Formula, Symmetry, Case, Theory, Remark, Result
BaPtZn, P6₃/mmc, -, r²SCAN+SOC, doubtful, mean density of states in a window of roughly ±0.4 eV centred on E_F 0.395 states/eV per atom
ordered Ti₄Mo₀.₅W₀.₅Rh₃, I4/mmm, -, DFT-r2SCAN, -, mean density of states in a window of roughly ±0.4 eV centred on E_F 0.871 states/eV per atom; mixing energy relative to Ti₄MoRh₃ and Ti₄WRh₃ in the P4/mmm structure 1.019 meV/atom
ordered In₀.₇₅Al₀.₂₅P, R-3m, "neutral H interstitial defect, 32-site supercell", DFT-HSE06, -, mean density of states in a window of roughly ±0.4 eV centred on E_F 0.254 states/eV per atom
La₈Rh₅Ag, I-4, "Cu atom occupying a Rh lattice site (site 2 of 2), site fraction 1/10", rev-vdW-DF2, -, mean density of states in a window of roughly ±0.4 eV centred on E_F 0.721 states/eV per atom
Ta2Re4W, C2/m, -, DFT-HSE06, -, mean density of states in a window of roughly ±0.4 eV centred on E_F 0.500 states/eV per atom; mixing energy relative to Ta₂W₅ and Ta₂Re₅ in the C2/m structure -45.42 meV/atom
Ag₂CuAl₂, R3m, "Pd atom occupying a Cu lattice site, site fraction 1/7", DFT-PBEsol, -, mean density of states in a window of roughly ±0.4 eV centred on E_F 0.304 states/eV per atom
2H-tantalum disulfide, P6₃/mmc, "Zr atom occupying a Ta lattice site, site fraction 1/8", r²SCAN+rVV10, "doubtful: the cells may differ in a second way, such as a distortion that only some of them made, so their differences needn't come from the stated change", mean density of states in a window of roughly ±0.4 eV centred on E_F 0.525 states/eV per atom
full-Heusler MnCo₂Al, -, -, DFT-HSE06, -, mean density of states in a window of roughly ±0.4 eV centred on E_F 0.472 states/eV per atom; electron spin polarization in an energy window around E_F -44.78 %; largest single-site spin moment (m_max) 3.910 Bohr magnetons
RhPd₂In₄, I4/mmm, "neutral vacancy on the Pd sublattice, 28-site supercell", r²SCAN+SOC, -, mean density of states in a window of roughly ±0.4 eV centred on E_F 0.460 states/eV per atom
HfZr₃SiC₂, Cmcm, -, DFT-r2SCAN, -, mean density of states in a window of roughly ±0.4 eV centred on E_F 0.430 states/eV per atom; G_VRH 105.8 GPa; Young's modulus (Voigt–Reuss–Hill average) 263.3 GPa; mixing energy relative to Zr₄SiC₂ and Hf₄SiC₂ in the Cmcm structure 4.715 meV/atom; Voigt-Reuss-Hill Poisson ratio ν_VRH 0.245; longitudinal sound velocity v_l (polycrystalline) 6.469 km/s
Ag2Cu3Al2, R3m, "neutral Ag vacancy (next to 9 Ag and 3 Cu), 28-atom cell", DFT-PBEsol, -, mean density of states in a window of roughly ±0.4 eV centred on E_F 0.319 states/eV per atom
Ti₄RuIr₇Al₄, Amm2, intermediate pair, DFT-PBEsol, -, mean density of states in a window of roughly ±0.4 eV centred on E_F 0.302 states/eV per atom; pair interaction energy (negative = attractive) -0.042 eV